| Crystal | Method | Remark | Standard reduction potential vs SHE [V] |
|---|---|---|---|
| electrode reaction [SnF$_3$(H$_2$O)$_3$]⁺ + 2 e⁻ = [SnF$_3$]⁻ + 3 H$_2$O in water | LC-ωPBE-D3(BJ)/SMD//B3LYP-D4 with no outer waters and a literature proton hydration energy | the same calculation in ωB97M-V/SMD missed its lab check; the method's mean absolute error on like measurements is 0.44 V | 0.36 |
| the aqueous half-reaction [MoCl4(H2O)2] + e⁻ ⇌ [MoCl4(H2O)2]⁻ | r2SCAN-D4/SMD//B3LYP-D4 with no outer waters and a literature proton hydration energy | the same calculation in ωB97M-V/SMD missed its lab check; the method's mean absolute error on like measurements is 0.26 V | 0.44 |
| aqueous half-reaction [SeO2(OH)2] + 2 H⁺ + 2 e⁻ ⇌ [SeO(OH)2] + H2O | LC-ωPBE-D3(BJ)/SMD//B3LYP-D4 with no outer waters | the same calculation in ωB97M-V/SMD missed its lab check; the method's mean absolute error on like measurements is 0.44 V | 1.19 |
| the aqueous half-reaction [Mn(OH)4(H2O)2]⁻ + e⁻ ⇌ [Mn(OH)4]²⁻ + 2 H2O | ωB97M-V/SMD//B3LYP-D4 with 12 explicit outer waters | the method's mean absolute error on like measurements is 0.19 V | -0.31 |